Simulation summary

The (221) surface plane of cubic Li₇MgCu₄Ge₃Si [P4̄3m, no. 215] was studied in r2SCAN+rVV10, where its specific surface energy equals 1.22 J m⁻². triclinic C₂H₆B₂F₂ [P1̄, no. 2] was studied in r2SCAN+D4, where its V/N equals 9.6 Å^3/atom. rhombohedral CsAu₂In₃ [R3̄m, no. 166] was studied in r2SCAN, where its V/N equals 30.8 Å^3/atom. The (111) surface plane of tetragonal CaLaPt [P4/mmm, no. 123] was studied in r2SCAN, where its specific surface energy equals 0.82 J m⁻². The (331) surface plane of orthorhombic Ta₈MoGa₂Sn [Cccm, no. 66] was studied in r2SCAN, where its vacuum work function equals 4.03 eV. Within r2SCAN, Pr2ZnGe4 [Pnma] is found to have a formation energy of -0.65 eV atom⁻¹. Within PBEsol, ThNiCuSi2 [I-4m2] is found to have a V/N of 15.8 Å^3/atom. Within Boltzmann equation in the hybrid HSE06, monoclinic AgCdGaTe₃ [Cm, no. 8] (temperature: 300) is found to have a direction-averaged lattice thermal conductivity κ_lat at 300 K from the HSE06 phonon BTE of 2.25 W m-1 K-1, a κL along the lowest-κ direction at 300 K (HSE06, BTE) of 2.10 W m-1 K-1, a lattice thermal conductivity anisotropy ratio κ_max/κ_min at 300 K (BTE, HSE06) of 1.15, a HSE06-BTE average phonon linewidth normalized by frequency at 300 K of 2.91 % and a coherence fraction κC/κL at 300 K (HSE06, BTE) of 2.79 %. cubic PtSiS [P2₁3, no. 198] (temperature: 300) was studied in r2SCAN+rVV10, where its lattice thermal conductivity κL in the c direction at 300 K from the phonon BTE with the r2SCAN functional equals 44.53 W m-1 K-1. In the lab, InS (Pnnm) shows a density of 5.2 g/cm³ (orthorhombic, 298 K). orthorhombic InS was studied in r2SCAN+rVV10, where its theoretical density equals 5.15 g cm⁻³, its ΔE vs. competing phases equals -35 meV/atom and its cohesive energy equals 3.57 eV atom⁻¹. tetragonal Ba₂SnSbO₆ [P4/mmm, no. 123] was studied in r2SCAN+rVV10, where its smallest principal plasma frequency ħω_p equals 1.82 eV, its plasma frequency anisotropy ωp,mid/ωp,max along the principal axes equals 0.76, its flat-surface absorptance averaged over the solar spectrum equals 75 %, its daylight transmittance at a film thickness of 10 nm equals 82 %, its −ε′/ε″ (633 nm) equals 0.00 and its optical reflectance for 633 nm light equals 19 %. In the lab, ZnSe (F-43m) shows a refractive index of 2.44 (at 2000 nm, 298 K). Within HSE06 with independent particles, at long wavelengths, wurtzite ZnSe (wavelength: 248) is found to have a static refractive index (HSE06, independent-particle approximation) of 2.39 and a Δn(ω→0) (IPA on HSE06 bands) of 0.017. Within r2SCAN, the (010) surface plane of wolframite-type ScTaO₄ [P2/c, no. 13] is found to have a valence band maximum below the vacuum level of 7.29 eV. Within r2SCAN+rVV10, ReAlSi [I4mm] is found to have a bulk modulus K of 227 GPa. Within r2SCAN, Pm3Zn2 [P4/mmm] (remark: 4f moments left out; the magnetic order is undecided) is found to have a total magnetic moment per atom of 0.02 μB/atom. Within Boltzmann equation in PET-MAD, on a structure that the potential relaxed and DFT didn't, with Co's mass set to 27, trigonal CoAl₅(BO₃)₆ [P3̄, no. 147] (temperature: 300, mass of: Co, mass: 27.0) is found to have an average κL at 300 K (MLIP, BTE, one element's mass modified) of 37.56 W m-1 K-1, a lattice thermal conductivity along the most conductive direction at 300 K from the Boltzmann transport equation (machine-learned potential, atomic mass of one element changed) of 37.66 W m-1 K-1, a Boltzmann-transport lattice thermal conductivity κl along the poorest-conducting direction at 300 K from a machine-learned force field after mass substitution on one element of 37.36 W m-1 K-1, a ratio of maximum to minimum directional lattice thermal conductivity at 300 K from the Boltzmann transport equation with a machine learning potential and a modified atomic mass for one element of 1.01, a MLIP-BTE mean phonon thermal conductivity κph at 300 K with no isotopic disorder and the atomic mass of one element replaced of 37.95 W m-1 K-1 and an average fractional linewidth Γ/ω at T = 300 K from the ML-potential phonon BTE with a fictitious mass for one atomic species of 0.55 %. Within r2SCAN, tetragonal CaAg₆ [I4/mmm, no. 139] is found to have a modulus of elasticity in shear of 24 GPa and an E-modulus of 65 GPa. Within r2SCAN, orthorhombic Re₂OsIr [Pmm2, no. 25] is found to have a total magnetic moment per atom of 0.00 μB/atom. Within HSE06, CuGe2O5 [Pmc21] is found to have a total magnetic moment per atom of 0.00 μB/atom. Within phonons alone in r2SCAN, at 300 K, Na2BaO [P4/nmm] (spin-orbit: if heavy) is found to have a phonon-limited electrical resistivity at 300 K (r2SCAN, including any spin-orbit correction) of 10.08 uOhm cm and a r2SCAN electron mean free path at 300 K, including any spin-orbit correction of 27.3 nm. Within HSE06, rhombohedral ordered Mg₀.₇₅Cd₀.₂₅S [R3̄m, no. 166] is found to have a calculated Eg^dir of 3.33 eV. monoclinic Cu₂ZnGeTe₄ [Pc, no. 7] was studied in HSE06, where its total magnetic moment per atom equals 0.00 μB/atom. Within r2SCAN+DMFT at 600 K with no U on the anions and a fixed double counting, Mg7Ti9N16 [R-3m] (double counting: fixed, bands: r2scan, kelvin: 600, wavelength: 5000) is found to have a paramagnetic gap from the DMFT optics calculation of 0.0 eV, a DMFT-calculated reflectivity R at λ = 5000 nm of 88 %, an α_DMFT(λ = 5000 nm) of 24.7 per μm, a DMFT optical spectral weight below 0.5 eV relative to band theory of 92 %, a solar absorptance αs of the smooth metallic surface (DMFT) of 69 % and a DMFT luminous transmittance of a 10 nm thick metallic film of 52 %. Within rev-vdW-DF2, hexagonal Y₃AlN₂ [P6₃/mmc, no. 194] is found to have a V/N of 18.3 Å^3/atom. MgSi5C5 [P3m1] was studied in TASK, where its calculated Eg,dir^TASK − Eg,fund^TASK equals 2.05 eV. Within HSE06 with spin-orbit coupling, Al2GeTe [I-42d] is found to have an Eg (HSE06+SOC) of 1.40 eV, an energy separation between the VBM and the split-off band in HSE06 of 0.498 eV, a VBM spin splitting (HSE06) of 0.000 meV, a linear spin-splitting coefficient at the valence band maximum (HSE06) of 0.00 eV Å, a Rashba-like share of the spin pattern at the top of the valence band (HSE06 hybrid functional) of 0.00 % and a CBM spin splitting (HSE06) of 0.000 meV. Within r2SCAN, Li4Pd3Pt [P-6m2] is found to have a modulus of elasticity in shear of 40 GPa and an E-modulus of 106 GPa. rhombohedral KCdBr₃ [R3̄, no. 148] was studied in r2SCAN, where its calculated energy band gap equals 3.67 eV. Within r2SCANh, rhombohedral TlLaSe₂ [R3̄m, no. 166] is found to have a calculated Eg^dir of 3.02 eV, a theoretical density of 6.43 g cm⁻³ and a ΔE vs. competing phases of -31 meV/atom. Within r2SCAN, rhombohedral Hg₆Cd [R3̄, no. 148] is found to have a V/N of 26.0 Å^3/atom. monoclinic Ba₂Te₇O₁₆ [C2, no. 5] was studied in PBE0, where its V/N equals 18.1 Å^3/atom. DyInO3 [R-3] was studied in r2SCAN, where its bulk modulus K equals 163 GPa.